According to PBE, NbMo2Si6 (space group C222, orthorhombic) has a formation enthalpy of -0.49 eV/atom.
According to PET-OMAD-S (machine-learned potential), HgMgS2 (space group P4/mmm) has a formation enthalpy of -0.75 eV/atom.
According to PET-OMat-S (machine-learned potential), SnTiSe2Te2 (space group P3m1, trigonal) (remark: doubtful: it includes the strain energy of another functional's geometry) has a formation enthalpy of -0.40 eV/atom.
At the MACE-MPA-0 (machine-learned potential) level, low-temperature monoclinic cesium dihydrogen phosphate shows a formation enthalpy of -2.02 eV/atom. In the lab, CsH2PO4 (P21/m) shows a formation enthalpy of -374 kcal/mol, or -2.027 eV/atom (298 K).
At the PBE level, Ag6GaSb (space group P-6m2, hexagonal) shows a formation enthalpy of 0.01 eV/atom.
According to rev-vdW-DF2, TaMoTe4 (space group Pm, monoclinic) has a formation enthalpy of -0.28 eV/atom.
According to AM05, Co2Al9 (space group P21/c, monoclinic) (remark: doubtful: it includes the strain energy of another functional's geometry) has a formation enthalpy of -0.32 eV/atom. As measured, Co2Al9 (P21/c) has a formation enthalpy of -330 kJ/mol.
According to SevenNet-0 (machine-learned potential), ZrTiN2 (space group R-3m) has a formation enthalpy of -1.71 eV/atom.
At the MACE-MPA-0 (machine-learned potential) level, ScAlN2 (space group Fd-3m, cubic) shows a formation enthalpy of -1.56 eV/atom.
According to LDA, HfSeTe (space group P-6m2, hexagonal) has a formation enthalpy of -0.91 eV/atom.
According to PBEsol, Ir2Si (space group P63/mmc, hexagonal) has a formation enthalpy of -0.35 eV/atom.
At the PBE level, TiMnB (space group Fmmm, orthorhombic) (remark: doubtful: it includes the strain energy of another functional's geometry) shows a formation enthalpy of -0.42 eV/atom.